MgCaS2 (P4/mmm, No. 123)
functional: PET-OMAD-S (machine-learned potential)
remark: without LO-TO splitting
ω_max(Γ): 317 cm^-1

CuPS3 (P42/mnm), at 2 GPa
functional: HSE
volume per atom: 20 Å³/atom